CsTh3N4 (R-3m) / r²SCAN+rVV10 / shear modulus: 45 GPa / Young's modulus: 118 GPa
Rb6V2O7(O2) (P21) / r²SCAN / shear modulus: 12 GPa / Young's modulus: 31 GPa
ZnGaSnSb3 (Imm2) / r²SCAN+rVV10 / shear modulus: 28 GPa / Young's modulus: 72 GPa
ZrPt5Al (P4/mmm) / PBEsol / shear modulus: 97 GPa / Young's modulus: 252 GPa